BEEF-vdW on rescaled rev-vdW-DF2 geometries predicts that a layer of atomic F on the Al/Sc-terminated Al3Sc(111) surface (4.6 × 10¹⁴ F atoms/cm²) (remark: the same calculation in rev-vdW-DF2 missed its lab check on pure metals) has a mean adsorption energy per F atom (F taken from gaseous HF minus ½ H2, negative if exothermic) of -1.77 eV.